## thermal (plasma-free) ALD of Mo on Mo(110), Mo(C6H6)(CO)3 + (CH3)3CNH2 chemistry, doses: 10 Pa for 2 s then 100 Pa for 10 s, with 5 s purges
a mean-field microkinetic model on RPBE//rev-vdW-DF2 (worse than guessing on published processes) results
remark: this model missed its lab check; the model has no sink for the precursor's carbon, so any that stays limits growth; self-limited growth, with solid Mo2C favoured; growth that counts as self-limited may still rise with the dose
net Mo growth per cycle (200 °C): 19 atoms/nm²